1. HfO₂, tetragonal, S.G. P42/nmc, cation sites 6.25% Al and 6.25% Ta, coherent with the (001) plane of the polar phase at 0% biaxial strain, in its own most stable orientation, one SQS supercell (Hf₂₈Al₂Ta₂O₆₄): r2SCAN meta-GGA (remark: the same calculation in r2SCAN+rVV10 missed its lab check; the tetragonal cell is distorted, and is tetragonal only on average) energy relative to the polar Pca21 film 25.0 meV per formula unit
2. Au in Fm-3m, In on Au's site at the 1/2⟨110⟩ 60° dislocation, Burgers vector 1/2⟨110⟩, line along ⟨110⟩, glide plane (111), one defect per 8.7 Å of line: r²SCAN on PBEsol geometries (remark: this method missed its lab check in other metals) binding energy to the dislocation (positive if they attract) 0.13 eV
3. O-site vacancy in the amorphous phase of InGaZnO₄, average over 3 sites, each O site surrounded by 1 Ga + 2 Zn: HSE06 hybrid DFT (remark: a learned potential made the glass; not checked against measurements; the RPA puts such levels lower in energy; some of its traps are shallow in r2SCAN, and may ionise in a larger cell) transition level below conduction band (+2/0) -0.35 eV, transition level below conduction band (+2/0, after any downhill hop at each charge) -0.35 eV
4. amorphous indium zinc oxide with an atomic In:Zn ratio of 2:1, O atom (of a hydroxyl; neighbours In at 2.18 Å (which has 5 O), In at 2.22 Å (4 O), In at 2.59 Å (6 O); H at 0.991 Å; 0.99 Å from the defect) at an O vacancy holding two H (charge +2; as one H on metal and a hydroxyl; the missing O was bonded to 4 In; nearest metals In at 1.9 Å, In at 2.4 Å, In at 2.5 Å, In at 2.9 Å and Zn at 3.5 Å): LAK ΔSCF on r²SCAN geometries (remark: a learned potential made the glass; without the cell's charged background, about 0.2 eV higher per unit of positive charge) core-level O 1s binding-energy shift (relative to its element's mean in the defect-free film) 1.59 eV
5. dissociation of adsorbed HCOOH into COOH* and H* on Ru(101̄5) bearing 2.2 trimethylenemethane per nm², 1.35 nm² cell, tmm: trimethylenemethane: RPBE//rev-vdW-DF2 (remark: not checked against measurements; the layer rearranges into a lower form than its reference; an adsorbed state may be short-lived; the layer has a lower arrangement that the search missed; the search may have missed a lower arrangement of the layer) reaction energy (each species adsorbed separately) -0.58 eV
6. pristine (0001) facet of α-phase Al₂O₃, Cl atom (in Cl5W; bonded to W, and to Al of the surface; Cl-W 2.53 Å, Cl-surface Al 2.29 Å) of reacted WCl6 (split into Cl5OW (with O from the slab, on Al) and Cl (on Al)), surface concentration Γ = 0.73 nm⁻²: PBEsol ΔSCF on r²SCAN+rVV10 geometries (remark: not checked against measurements; other products may be lower) core-level Cl 2p3/2 binding-energy shift (relative to Cl bonded to W in gaseous WCl6) -0.91 eV
7. monoclinic ZrO₂ in P2₁/c, Y atom occupying a Zr lattice site (Y_Zr), charge +1, spin 1, about C1 symmetry, nucleus: O with 3 Zr at 2.07 to 2.14 Å, 5.01 Å from the atom with the most spin: HSE06 hybrid DFT (remark: a lower, rearranged state exists) net p spin on the atom (in its PAW sphere) 0.023 electrons
8. Se-doped BAs (F-43m, 5.7×10²⁰ cm⁻³, 1.56% of As sites substituted), regularly spaced neutral dopants, constrained to the pristine r2SCAN cell, no SO coupling: LAK on r²SCAN geometries (remark: not checked against measurements) Fermi level above the conduction band edge (undoped host with as many electrons in jellium) 0.192 eV
9. SiH₂CH₃ adsorbed on Si-terminated NbSi₂(101̄2) precovered with 5.2 I per nm², 1.53 nm² surface supercell: rev-vdW-DF2 (remark: the layer rearranges into a higher form than its reference, and a lower one may exist) net Bader charge on the adsorbate -0.32 e, work function change on adsorption 0.09 eV, highest harmonic wavenumber of the adsorbate 3050 cm-1
10. C DB (C3≡C•, central C on a top-layer Si site) near the SiO₂/4H-SiC interface (polar faces, model 4), 0.9 Å into the 4H-SiC from interface 1, the Si face, (0001), of 4H-SiC against SiO2, total charge 0, reaction: C-Cl + H2O → C-OH + HCl: r2SCAN meta-GGA (remark: one path at one site in one model; an end point may not be fully relaxed; the path dips below its start; only H's modes are counted, with one too many at the saddle; not checked against measurements) zero-point correction to the forward barrier (with hydrogen) -0.025 eV, zero-point correction to the forward barrier (with deuterium) -0.017 eV, zero-point correction to the reverse barrier (with hydrogen) 0.081 eV, zero-point correction to the reverse barrier (with deuterium) 0.057 eV, zero-point correction to the reaction energy (with hydrogen) -0.105 eV, zero-point correction to the reaction energy (with deuterium) -0.074 eV
11. ruthenium silicide (RuSi) in Pm3̄m, Fe dissolved, chemical potentials bounded by the elemental phases or spontaneous vacancy formation, competing compounds not considered: PBEsol on r²SCAN geometries (remark: the same calculation in r2SCAN missed its lab check; this route is in doubt) equilibrium activation energy of diffusion by Ru vacancies, from its most stable site (Ru-rich) 5.31 eV, equilibrium activation energy of diffusion by Ru vacancies, from its most stable site (Si-rich) 4.39 eV
12. ZnO (P63mc) with Nb on 1.39% of the Zn sites (5.9×10²⁰ cm⁻³), periodic array of neutral dopants, at the undoped r2SCAN lattice, site symmetry m, no spin-orbit coupling: TASK on r²SCAN geometries (remark: not checked against measurements; another form is close in energy, and other methods may prefer it) share of the conduction band edge on Nb 0.6 %, spin splitting of the conduction band edge (minority minus majority) 0.022 eV
13. fluorinated monoclinic HfO2(-111), with 18.3 F per nm², one impact of a neutral 25 eV Ar atom, incident at 55° from the normal, on a line that passes 1.61 Å from F 1.2 Å above the top and 1.79 Å from F 0.3 Å above the top, slab at 0 K, depths below the host's highest atom, negative above it: r²SCAN molecular dynamics (remark: one trajectory, not a mean) gain in potential energy (at 1.2 fs) -0.02 eV, gain in potential energy (at 7.1 fs) 0.02 eV, gain in potential energy (at 13 fs) 0.10 eV, gain in potential energy (at 18.9 fs) 0.16 eV, gain in potential energy (at 24.9 fs) 0.31 eV, gain in potential energy (at 30.8 fs) 1.52 eV
14. a Ge dangling bond (backed by two Si and one Ge) with added Cl near the interface of SiO2 on relaxed Si0.25Ge0.75(001), 0.9 Å into the Si0.25Ge0.75 from interface 1: HISS (remark: one site in one model; the site was built around H, so may be tight; a lower structure may be missing; not checked against measurements) passivation reaction energy (negative if exothermic) exchanging atoms with Cl2 molecules (Fermi level at mid-gap of Si0.25Ge0.75) -2.20 eV, passivation reaction energy (negative if exothermic) from HCl, releasing 1/2 H2 (Fermi level at mid-gap of Si0.25Ge0.75) -1.18 eV
15. a-In–Ga–Zn–O with cation ratio In:Ga:Zn = 4:1:1, O atom (bonded to 2 In and 1 Zn at 1.93 to 2.10 Å), quenched structure 7, no defects: r2SCAN meta-GGA (remark: such values missed their lab check; a learned potential made the glass) quadrupole coupling C_Q of ¹⁷O 4.71 MHz, field-gradient asymmetry η 0.69
16. a-In–Ga–Zn–O with cation ratio In:Ga:Zn = 3:2:1, Ga atom (bonded to 4 O; 2.64 Å from the defect) at an O vacancy holding two H (charge +2; as one H on metal and a hydroxyl; the missing O was bonded to 2 In and 2 Ga; nearest metals Ga at 1.7 Å, In at 2.3 Å, In at 2.4 Å, Ga at 2.6 Å and In at 3.5 Å): HSE06 on r²SCAN geometries (remark: such values missed their lab check; a learned potential made the glass) quadrupole coupling C_Q of ⁷¹Ga -40.2 MHz
17. solid Cr(C7H8)(C7H5N) (C7H8 has SMILES Cc1ccccc1, C7H5N has SMILES N#Cc1ccccc1), Pbca molecular crystal, 8 f.u. per primitive cell: r²SCAN+rVV10//rev-vdW-DF2 (remark: the same calculation in rev-vdW-DF2 missed its lab check on differences between like compounds; melting and decomposition are ignored) log10 of the vapor pressure in Pa (25 °C) -4.2, log10 of the vapor pressure in Pa (75 °C) -1.3, log10 of the vapor pressure in Pa (125 °C) 0.8, log10 of the vapor pressure in Pa (175 °C) 2.4, sublimation temperature at a vapor pressure of 1 Torr 438 K
18. amorphous gallium zinc oxide with an atomic Ga:Zn ratio of 1:1, O atom (bonded to 2 Ga and 1 Zn; 3.22 Å from the defect) at an O vacancy holding one H (charge +1; as H on metal; the missing O was bonded to 1 Ga and 2 Zn; nearest metals Zn at 2.0 Å, Ga at 2.1 Å, Zn at 2.3 Å, Ga at 2.9 Å and Ga at 3.2 Å): r2SCAN meta-GGA (remark: such values missed their lab check; a learned potential made the glass) quadrupole coupling C_Q of ¹⁷O -5.59 MHz, field-gradient asymmetry η 0.77
19. zircon-type HfSiO₄, Si antisite on the Hf site (Si_Hf), total magnetization (μB): 2 for q = +2, 1 for q = +1: HISS (remark: the same atoms are lower as another defect; this method missed its lab check) transition level above valence band (+2/+1) 0.93 eV, transition level below conduction band (+2/+1) 7.28 eV
20. an N dangling bond (backed by three Ga) with added F near the interface of Si3N4 on the polar faces of GaN, 1.1 Å into the GaN from interface 2, the N face, (000-1), of GaN against Si3N4: TASK (remark: one site in one model; shallow levels aren't counted; a lower structure may be missing; the passivant doesn't stay bonded at the defect; the defect moves or rebonds away from this site) stable charge with the Fermi level at the VBM of GaN 0.00 e, stable charge with the Fermi level at the CBM of GaN -2 e
21. amorphous indium gallium oxide with an atomic In:Ga ratio of 1:5, Ga atom (bonded to 4 O; 2.63 Å from the defect) at interstitial H (charge +1; as a hydroxyl; nearest metals Ga at 2.4 Å, Ga at 2.6 Å, Ga at 2.7 Å, In at 2.8 Å and In at 2.9 Å): r2SCAN meta-GGA (remark: not checked against measurements; a learned potential made the glass; without the cell's charged background, about 0.2 eV higher per unit of positive charge; with the core hole its sign may differ) initial-state Ga 1s binding-energy shift (relative to its element's mean in the defect-free film) 0.20 eV, initial-state Ga 1s binding-energy shift (relative to the same atom without the defect) -0.02 eV
22. elementary step SiH₂Cl₂* → SiHCl₂* + H* on CoSi₂(111) (Si termination) with 1,4-diisopropyl-1,4-diazabutadiene pre-adsorbed at 0.7 per nm², 1.49 nm² cell, iPr-dad: 1,4-diisopropyl-1,4-diazabutadiene: harmonic transition-state theory on r²SCAN+rVV10//rev-vdW-DF2 (remark: the same calculation in rev-vdW-DF2 missed its lab check on clean surfaces' barriers; the saddle is mainly another motion than the bond's breaking) log10 of the forward rate constant in s⁻¹ (200 °C) 9.7, log10 of the forward rate constant in s⁻¹ (300 °C) 10.1, log10 of the forward rate constant in s⁻¹ (400 °C) 10.4, log10 of the backward rate constant in s⁻¹ (300 °C, per site at unit coverages) -2.1, log10 of the reaction probability per collision from the gas (300 °C, if the layer doesn't block it) -2.1
23. gas-phase reaction HF + SiCl(OSiH3)3 → HCl + SiF(OSiH3)3, second reactant: a molecular model of a chloride; surface modeled: silica: ωB97X-D3(BJ) reaction entropy at 298 K and 1 bar -7.0 J/(mol K)
24. zinc-blende AlAs, Ge atom occupying an Al lattice site (Ge_Al), total magnetization (μB): 0 for q = +1, 1 for q = 0: DD-r²SCAN (remark: from an extrapolated curve; such barriers missed their lab check, and real ones can be far lower) classical capture barrier from the configuration-coordinate curves (electron capture at charge +1) 0.05 eV